We ran DFT-r2SCAN on Pt2IrO6 (Pmn2_1, no. 31) and found that its mass per unit volume is 11.69 g/cm3, its cohesive energy (E_coh) is 4.67 eV per atom and its density of states at the Fermi level is 0.168 per eV per atom.